First-principles data

Within transition-state theory on r2SCAN+rVV10, RuO4 adsorbed on a full inhibitor layer of methanesulfonic acid (bound by MeSO3H + OH* → CH3SO3* + H2O; 3.4 per nm²), less one molecule per cell, on amorphous SiO2 with 4.1 OH per nm² (1.45 nm² cell) (remark: not checked against measurements; one patch of a glass that a learned potential made; the slab has a lower form; with estimated vibrations) is found to have an Arrhenius activation energy for molecular desorption (250 °C) of 0.50 eV, a log10(ν<sub>des</sub> / s⁻¹) for desorption of the intact molecule at 250 °C of 15.4, a log10 of the first-order rate constant for molecular desorption in s⁻¹ at 150 °C of 9.4, a log10 of the first-order rate constant for molecular desorption in s⁻¹ at 250 °C of 10.6 and a log10 of the first-order rate constant for molecular desorption in s⁻¹ at 350 °C of 11.3.
Bis(ethylcyclopentadienyl)ruthenium adsorbed on a full inhibitor layer of pivalic acid (bound by tBuCOOH + NH2* → C5H9O2* + NH3; 3.4 per nm²), less one molecule per cell, on amorphous Si<sub>3</sub>N<sub>4</sub> film surface with NH<sub>2</sub> and NH site densities of 4.3 and 4.3 nm⁻², respectively (A = 1.16 nm² per cell) was studied in transition-state theory on ωB97M-V//r2SCAN+rVV10 (remark: not checked against measurements; one patch of a glass that a learned potential made; the slab has a lower form; with estimated vibrations), where its Arrhenius activation energy for molecular desorption (250 °C) equals 0.90 eV, its log10 of the first-order rate constant for molecular desorption in s⁻¹ at 150 °C equals 7.4, its log10 of the first-order rate constant for molecular desorption in s⁻¹ at 250 °C equals 9.5 and its log10 of the first-order rate constant for molecular desorption in s⁻¹ at 350 °C equals 10.9.
Within transition-state theory on rev-vdW-DF2//r2SCAN+rVV10, MoCl5 adsorbed on a full inhibitor layer of 3-hexyne (bound by hexyne → C6H9* + ½ H2; 3.4 per nm²) on bare W(110) (1.48 nm² cell) (remark: not checked against measurements; each molecule is taken to wait as the bound ion; the adsorbed precursor is ionized, so this holds only at about one per cell; with estimated vibrations) is found to have an Arrhenius activation energy for molecular desorption (400 °C) of 1.09 eV, a log10 of the first-order rate constant for molecular desorption in s⁻¹ at 250 °C of 6.3, a log10 of the first-order rate constant for molecular desorption in s⁻¹ at 400 °C of 8.7 and a log10 of the first-order rate constant for molecular desorption in s⁻¹ at 550 °C of 10.2.
HfCl4 adsorbed on a full inhibitor layer of (dimethylamino)trimethylsilane (bound by SiMe3(NMe2) + H* → SiC3H9* + C2H7N; 2.8 per nm²), less one molecule per cell, on Cu<sub>2</sub>O(100) slab with 5.6 bridge-bonded OH per nm² (native Cu oxide model) (A = 1.43 nm² per cell) was studied in transition-state theory on rev-vdW-DF2//r2SCAN+rVV10 (remark: not checked against measurements; with estimated vibrations), where its Arrhenius activation energy for molecular desorption (250 °C) equals 1.33 eV, its log10 of the first-order rate constant for molecular desorption in s⁻¹ at 150 °C equals 2.1, its log10 of the first-order rate constant for molecular desorption in s⁻¹ at 250 °C equals 5.2 and its log10 of the first-order rate constant for molecular desorption in s⁻¹ at 350 °C equals 7.2.